YLa2O3 [P-3m1, #164], (10-12)-oriented surface by DFT (r2SCAN) → r2SCAN molecular adsorption energy of NH3 -0.99 eV
Ti5TaC3 [C2/m], (010) surface by the study of adsorption in HSE06 (starting from r2SCAN's structures) → E_ads(H) from HSE06 -1.27 eV, E_ads(N) from HSE06 -2.62 eV, HSE06 adsorption energy difference ΔE_H* − ΔE_N* 1.34 eV
HgTl2SiTe4 [I-42m, #121], (100)-oriented surface by DFT (r2SCAN) → surface energy γ 0.2 J/m^2
Cd2HgS3 [Cc, #9], thallium-on-cadmium substitution (TlCd) by a hydrogen-like model (on r2SCAN+rVV10's band mass) (remark: a hydrogen-like estimate) → position of the defect's donor level below E_CBM 0.01 eV, deepest defect energy level (above the VBM or below the CBM, whichever is closer) 0.01 eV
Sn2Zr [Fddd, #70] by r2SCAN+rVV10 → formation energy per atom -0.5 eV/atom
BeZnGe2N4 [I-4, #82] by DFT (r2SCAN) → formation energy per atom -0.5 eV/atom
CaWO4 [I41/a] by DFT (r2SCAN) → G-modulus 38 GPa, tensile modulus 99 GPa [experimental value: shear modulus 37.4 GPa (scheelite, single crystal, 298 K, isotropic average), Young's modulus 96 GPa]
KAu2Zn2 [I4/mmm] by r2SCAN+rVV10 → magnetic moment 0.0 μB/atom
Fe2Al3 [I4/mmm], (110) surface, slab: large by BEEF-vdW, on RPBE's structures → ΔE_ads of N* (DFT, BEEF-vdW) -1.48 eV
BiY6O12 [R-3, #148] by DFT (r2SCAN) → crystal density 5.86 g cm⁻³, energy relative to competing phases 19 meV atom⁻¹, E_coh per atom 6.46 eV/atom, Fermi-level density of states 0.44 per eV per atom
YLa3O6 [R-3, #148], (21-34)-oriented surface by HSE06, as a correction to r2SCAN+rVV10 → HSE06 ionisation potential (IP) 5.38 eV, electron affinity (EA) from the HSE06 hybrid functional -0.03 eV
KMg5Pt2 [Immm], (011) surface by r2SCAN+rVV10 → work function φ 2.7 eV
InGd [P4/mmm, #123] by DFT (r2SCAN) → crystal density 8.40 g cm⁻³, energy relative to competing phases -58 meV atom⁻¹, E_coh per atom 3.82 eV/atom, Fermi-level density of states 0.60 per eV per atom
Al8SbAs7 [F-43m] by DFT (r2SCAN) → crystal density 3.78 g cm⁻³, energy relative to competing phases 20 meV atom⁻¹, E_coh per atom 3.77 eV/atom
Sc3Mg4Al [Immm] by DFT (r2SCAN) → V/N 22 Å3/atom
FeAg18N6Se5O18 [P3, #143] by DFT (r2SCAN) → B0 57 GPa
Pt5Ni [Cmmm, #65], (010)-oriented surface by DFT (r2SCAN) → work function φ 5.6 eV
Co5Si [Pmmn], (102) surface by DFT (r2SCAN) → work function φ 5.0 eV
Hg2CaTe3 [Cc, #9] by r2SCAN+rVV10 → formation energy per atom -0.6 eV/atom
B2 InY, (110)-oriented surface by RPBE (remark: on (110), next to In and Y) → RPBE energy barrier for dissociative chemisorption of N2(g) 0.71 eV, RPBE energy barrier for N2 dissociation from the molecularly adsorbed state 1.22 eV, RPBE transition-state energy for N2 dissociation 0.711 eV
Hf4MgSr23O32 [Amm2, #38] by r2SCAN0 → magnetic moment 0.0 μB/atom
ordered Sn0.5Ge0.5Te [Pm, #6] by DFT (r2SCAN) → B0 30 GPa
PtOs3 [I4/mmm, #139] by DFT (r2SCAN) → V/N 14 Å3/atom
CoBaO2 [P3121, #152], (01-12)-oriented surface by r2SCAN+U (remark: with the H2O and NH3 split) → ΔΔE_ads(H2O − NH3) at a metal/metalloid ion site -1.09 eV